{"compound": "hydrogen-terminated 4H-SiC(000-1) surface", "system": "neutral S atom on C's site, in-plane supercell area of 0.98 nm²", "method": "HSE06-D3(BJ)//r²SCAN+rVV10", "remark": "r2SCAN+rVV10 missed its lab check; a state is metallic, and so sensitive to the k-mesh; its electronic state is in doubt", "segregation energy from the fifth atomic layer to the top atomic layer, with that site's H gone to the gas as ½ H2 (negative if favourable) [eV]": -2.26}